* am-InGaZnO<sub>4</sub>, O vacancy holding two H (charge +1; as two H on metals; the missing O was bonded to 3 In and 1 Zn; nearest metals Zn at 1.7 Å, In at 2.3 Å, In at 2.3 Å, In at 2.5 Å and Zn at 3.0 Å): DFT-r2SCAN (remark: not checked against measurements; a learned potential made the glass; the structure isn't a minimum in HSE06; this form is never the stable one in HSE06) rms EPR linewidth ΔB<sub>rms</sub> (whole pattern, In, Ga and H hyperfine structure) 20.1 mT, square root of the second central moment of the full EPR spectrum due to In, Ga and H hyperfine interactions without the nucleus contributing most 15.4 mT, normalized participation ratio of the spin density (~170-atom cell) 0.051